Q: What does r²SCAN on HSE06 geometries give for interstitial Y in diamond cubic Si [Fd-3m] (charge +2, spin 1/2, about C3v symmetry, nucleus: Si with 4 Si at 2.35 to 2.36 Å, 4.55 Å from the atom with the most spin, mean of 3 alike) (remark: the isotropic part lacks core polarization)?
A: The isotropic hyperfine interaction with the ²⁹Si nucleus is -21.0 MHz and the anisotropic ²⁹Si hyperfine constant b (A∥ = a + 2b) is -0.28 MHz.

Task: estimate the PBEsol on HSE06 geometries result for B on Si's site next to a vacancy of C in 4H-SiC [P63mc] (4H polytype, charge 0, spin 1/2, on the hexagonal site of C and the quasi-cubic site of Si, about Cs symmetry, nucleus: Si with 3 C at 1.88 to 1.93 Å, 3.11 Å from the atom with the most spin, mean of 2 alike) (remark: the isotropic part lacks core polarization).
Answer: isotropic hyperfine interaction with the ²⁹Si nucleus -52.4 MHz and anisotropic ²⁹Si hyperfine constant b (A∥ = a + 2b) -7.92 MHz